Computed values

Cr<sub>2</sub>WP<sub>3</sub> (11-20) in No. 187, film thickness 9.3 Å by r²SCAN (remark: doubtful) → calculated E<sub>g</sub> 0.00 eV
NiPtFe<sub>2</sub> in No. 47 by WC → density of states within about 0.2 eV of the Fermi energy 0.625 states/eV per atom, Fermi velocity averaged over the Fermi surface 4.113 10⁵ m/s, spin polarisation in the vicinity of the Fermi level -36.95 %, largest on-site spin moment 2.680 μ_B
Bi2Sb2SeTe5, sheet by LDA → electron affinity (EA) 4.80 eV
NiCrTe<sub>2</sub> (010) in No. 44, film thickness 5.7 Å by GGA-PBE → mean distance to the closest neighbouring atom 2.647 Å, film thickness measured between the outermost atomic centers 5.503 Å, shortest nearest-neighbor distance 2.544 Å
Hg2SeS in P-4m2 by AM05 → B<sub>0</sub> 53 GPa
In<sub>2</sub>TeSe in No. 8, sheet, 1-layer slab by PET-MAD-S 1.6+D3(BJ) (machine-learned potential) → energy of cleavage 0.28 J/m^2
ZrHfC2 in R-3m, (10-10) surface, 4.7 Å film by r²SCAN → density of states within about 0.2 eV of the Fermi energy 0.859 states/eV per atom
SnZrSrBaO<sub>6</sub> in No. 47 by MACE-MPA-0 (machine-learned potential) → maximum zone-centre phonon frequency ω<sub>max</sub> of the modelled cell 717.5 1/cm
Pd<sub>2</sub>Hf in No. 139, ε<sub>biaxial</sub> = +2.4%, strain plane (001) by GGA-PBEsol → density of states within about 0.4 eV of the Fermi energy 0.555 states/eV per atom
LaI in P63/mmc, (11-20) surface, 9.9 Å film by r2SCAN+rVV10 → specific surface energy 0.78 J/m^2
rock-salt NiH (110), film thickness 9.1 Å by GGA-PBEsol → specific surface energy 1.99 J/m^2
Li, (0001) film, thickness ≈ 10 Å by LDA → WF 3.45 eV
Si<sub>5</sub>Ge<sub>3</sub> in No. 215 by rSCAN → calculated width of the largest electronic gap close to E<sub>F</sub> 0.697 eV, calculated energy of the lowest unoccupied state relative to the highest occupied state 0.697 eV
SnGeSi<sub>2</sub>O<sub>8</sub> in No. 6 by GW (G0W0 from PBE) → calculated E<sub>g</sub> 4.49 eV
SnTiSr<sub>2</sub>O<sub>6</sub> in No. 123 by BLYP → atomic volume 13.6 A^3/atom
hcp Ni (0001) in No. 194, film thickness 6.1 Å by GGA-PBE → mean distance to the closest neighbouring atom 2.473 Å, film thickness measured between the outermost atomic centers 4.031 Å, shortest nearest-neighbor distance 2.473 Å
HfS3 in P21/m, sheet, 3 layers by LDA → ionization potential (IP) 6.04 eV
Pd<sub>4</sub>GeSi (100) in No. 12, film thickness 13.2 Å by GGA-PBEsol → calculated E<sub>g</sub> 0.00 eV
RbO<sub>3</sub>Cl (11-20) in No. 160, film thickness 12.1 Å by GGA-PBEsol → specific surface energy 0.21 J/m^2
Cd2HgZn2S5 in R3m, Ag substituting for Zn (site 2 of 2), 1 in 8 by MACE-MPA-0 (machine-learned potential) → ΔE<sub>sub</sub> 1.52 eV
CoFe<sub>3</sub>F<sub>8</sub> in No. 65, neutral interstitial H atom, 24 atoms/cell by GGA-PBEsol (remark: doubtful: the moment doesn't fit the electron count, so bands are partly filled on this k-mesh) → calculated energy of the lowest unoccupied state relative to the highest occupied state 0.000 eV
Y7ScIn4N12 in I4/mmm by MACE-MPA-0+D3(BJ) (machine-learned potential) → ΔH<sub>f</sub> -1.19 eV/atom
Co<sub>3</sub>RhFe<sub>4</sub> in No. 123, neutral Co vacancy (site 3 of 3), 32-atom supercell, elemental reference states by PET-OMat-S (machine-learned potential) → defect formation enthalpy ΔH<sub>f</sub> 1.79 eV
Mg<sub>4</sub>SeTe<sub>3</sub> (11-20) in No. 156, film thickness 6.8 Å by GGA-PBE → electron affinity (EA) 3.21 eV
Al<sub>2</sub>Sc<sub>3</sub>N<sub>5</sub> (100) in No. 12, film thickness 6.9 Å by GGA-PBE → ionization potential (IP) 4.51 eV
Mg2SO in P4/mmm by GGA-PBE → crystal density 2.835 g/cm3, mean distance to the closest neighbouring atom 2.400 Å, O–neighbour distance averaged over the 6 closest atoms 2.419 Å, S–neighbour distance averaged over the 6 closest atoms 2.419 Å
CuAu-ordered Ga<sub>2</sub>PAs in No. 115, neutral interstitial H atom, biaxially strained by +1% in the (001) plane, supercell of 32 atoms, pure-element chemical potentials by WC (remark: doubtful: it includes the strain energy of another functional's geometry) → defect formation enthalpy ΔH<sub>f</sub> 1.53 eV
MgCdSTe (11-20) in No. 156, film thickness 6.5 Å by GGA-PBEsol → mean distance to the closest neighbouring atom 2.506 Å, film thickness measured between the outermost atomic centers 4.970 Å, shortest nearest-neighbor distance 2.368 Å
CrMo<sub>3</sub>N<sub>4</sub> (10-10) in No. 164, film thickness 9.8 Å by GGA-PBE (remark: doubtful) → specific surface energy 1.89 J/m^2
2H-SiC in P63mc, (11-20) surface, 9.3 Å film, hydrogen-capped by GGA-PBE → surface formation energy with respect to the bulk and H<sub>2</sub> molecules -0.036 J/m^2
Ga2SeS in P-6m2, neutral Ga vacancy (next to 1 Ga and 3 S), 32-atom cell by PBE+D3(BJ) (remark: doubtful) → cell spin magnetic moment 0.165 μ_B, largest on-site spin moment 0.015 μ_B
Ni<sub>4</sub>Mn<sub>4</sub>Co<sub>4</sub>CuFe<sub>3</sub> in No. 107 by PET-OMat-S (machine-learned potential) → isotropic shear modulus μ (Hill approximation) 58.84 GPa, modulus of elasticity (Hill average) 157.1 GPa, maximum zone-centre phonon frequency ω<sub>max</sub> of the modelled cell 286.7 1/cm, formation energy referenced to the P4mm phases of FeCoMnNi and CuCoMnNi -9.987 meV atom⁻¹, ν (Hill average) 0.335